Calculated properties

N_i in monoclinic HfO2 (in the q = +3 charge state) was studied in r2SCAN, where its O Bader charge averaged over 2 atoms located 1.3 Å from the center of the defect equals -0.74 e, its atoms-in-molecules (AIM) charge of one oxygen atom 2.4 Å from the defect's center equals -1.32 e, its atoms-in-molecules (AIM) charge of one hafnium atom 2.5 Å from the defect's center equals 2.67 e, its O Bader charge averaged over 2 atoms located 2.5 Å from the center of the defect equals -1.27 e, its atoms-in-molecules (AIM) charge of one hafnium atom 2.7 Å from the defect's center equals 2.59 e and its atoms-in-molecules (AIM) charge of one oxygen atom 2.7 Å from the defect's center equals -1.36 e.
Within r2SCAN on r2SCAN+rVV10 geometries, a surface O atom (bonded to H and Si, and to Ru of the adsorbate; 0.3 Å below the adsorbate-free surface's top heavy atom) beside the adsorbed product of the step Ru(chd)(CO)3 → Ru(chd)(CO)2* + CO (chd = 1,3-cyclohexadiene) on (101) surface of α-cristobalite SiO2 with a single-silanol density of 4.9 nm⁻² (adsorbed at an areal density of 0.61/nm²) (remark: the product may have lower forms) is found to have a Q_Bader of O (ground state) of -1.45 e and a final-state Bader charge of O, including the core-hole charge of -0.91 e.
Within r2SCAN, the Si_Ga–O_i pair in GaInO4Zn (P2/m) (Ga and Zn in ordered rows, defect charge -1, O site: O–Ga 1.89–1.90 Å (×2), O–Zn 1.99–2.34 Å (×2)) is found to have an atoms-in-molecules (AIM) charge of one oxygen atom 1.1 Å from the defect's center of -1.48 e, an atoms-in-molecules (AIM) charge of one oxygen atom 1.3 Å from the defect's center of -1.44 e, an atoms-in-molecules (AIM) charge of one oxygen atom 2.3 Å from the defect's center of -1.46 e, an atoms-in-molecules (AIM) charge of one oxygen atom 2.4 Å from the defect's center of -1.47 e, an atoms-in-molecules (AIM) charge of one gallium atom 2.4 Å from the defect's center of 1.91 e and an atoms-in-molecules (AIM) charge of one zinc atom 2.5 Å from the defect's center of 1.35 e.
A surface O atom (bonded to Al, and to Ta of the adsorbate; 0.4 Å above the adsorbate-free surface's top heavy atom) beside the adsorbed product of the step O-H* + Ta(NMe2)5 → O-Ta(NMe2)4* + HNMe2 on hydroxyl-covered (0001) face of alpha-Al2O3 bearing 15.3 bridged OH groups per square nanometre (adsorbed at an areal density of 0.73/nm²) was studied in r2SCAN on r2SCAN+rVV10 geometries (remark: the product may have lower forms), where its Q_Bader of O (ground state) equals -1.32 e and its final-state Bader charge of O, including the core-hole charge equals -0.80 e.